* La2LuV3O12 [C2/c], temperature: 300: Boltzmann equation in the hybrid HSE06 average lattice thermal conductivity at room temperature (HSE06) 2.43 W/(m K), lowest directional lattice thermal conductivity at room temperature from the Boltzmann transport equation with HSE06 1.99 W/(m K), lattice thermal conductivity anisotropy ratio κ_max/κ_min at room temperature (BTE, HSE06) 1.48, mean relative phonon linewidth at room temperature (HSE06) 2.4 %, coherence fraction κ_C/κ_L at room temperature (HSE06, BTE) 24.00 %
* CuIrO2 [R-3m, no. 166], temperature: 300: Boltzmann equation in the hybrid HSE06 average lattice thermal conductivity at room temperature (HSE06) 102.6 W/(m K), lowest directional lattice thermal conductivity at room temperature from the Boltzmann transport equation with HSE06 70.71 W/(m K), lattice thermal conductivity anisotropy ratio κ_max/κ_min at room temperature (BTE, HSE06) 1.68, mean frequency-normalised phonon linewidth at room temperature from HSE06 Boltzmann transport 0.22 %, coherence fraction κ_C/κ_L at room temperature (HSE06, BTE) 0.07 %